We ran r²SCAN on a native W interstitial (Wᵢ) in tetragonal tungsten silicide (WSi₂) [I4/mmm, No. 139] (remark: not checked against measurements; its lowest form is W on Si's site plus Si interstitial; a lower path may exist) and found that its activation volume of migration in the basal plane is 1.1 Å^3, its ν* (Vineyard), ⊥ c is 31 THz and its unstable-mode frequency (magnitude) at the saddle point for a jump in the ab plane is 2.5 THz.